Within r2SCAN+rVV10, SnBaTl₄Te₄ in R3̄m, rhombohedral is found to have a heat of formation of -0.65 eV atom⁻¹. Within r2SCAN+U, FeVO4·H2O in C2/c is found to have a heat of formation of -1.73 eV atom⁻¹.